DFT (r2SCAN) gives olivine-type MgAl2S4 a phonon contribution to the Helmholtz free energy (T = 50 K) of 50 meV per atom, a phonon contribution to the Helmholtz free energy (T = 100 K) of 48 meV per atom, a phonon contribution to the Helmholtz free energy (T = 200 K) of 38 meV per atom, a phonon contribution to the Helmholtz free energy (T = 298 K) of 18 meV per atom, a phonon contribution to the Helmholtz free energy (T = 600 K) of -81 meV per atom and a phonon contribution to the Helmholtz free energy (T = 1000 K) of -270 meV per atom.
r2SCAN+rVV10 gives Tl2SiSe3 (P-1) a phonon contribution to the Helmholtz free energy (T = 50 K) of 23 meV per atom, a phonon contribution to the Helmholtz free energy (T = 100 K) of 13 meV per atom, a phonon contribution to the Helmholtz free energy (T = 200 K) of -20 meV per atom, a phonon contribution to the Helmholtz free energy (T = 298 K) of -63 meV per atom, a phonon contribution to the Helmholtz free energy (T = 600 K) of -240 meV per atom and a phonon contribution to the Helmholtz free energy (T = 1000 K) of -533 meV per atom.
r2SCAN+rVV10 predicts that RbMg4Sb3 (P4/mmm) has a phonon contribution to the Helmholtz free energy (T = 50 K) of 27 meV per atom, a phonon contribution to the Helmholtz free energy (T = 100 K) of 21 meV per atom, a phonon contribution to the Helmholtz free energy (T = 200 K) of -3 meV per atom, a phonon contribution to the Helmholtz free energy (T = 298 K) of -38 meV per atom, a phonon contribution to the Helmholtz free energy (T = 600 K) of -187 meV per atom and a phonon contribution to the Helmholtz free energy (T = 1000 K) of -445 meV per atom.
DFT (r2SCAN) gives AgGa3As2Se2 (P-4m2) a phonon contribution to the Helmholtz free energy (T = 50 K) of 28 meV per atom, a phonon contribution to the Helmholtz free energy (T = 100 K) of 23 meV per atom, a phonon contribution to the Helmholtz free energy (T = 200 K) of 1 meV per atom, a phonon contribution to the Helmholtz free energy (T = 298 K) of -32 meV per atom, a phonon contribution to the Helmholtz free energy (T = 600 K) of -176 meV per atom and a phonon contribution to the Helmholtz free energy (T = 1000 K) of -427 meV per atom.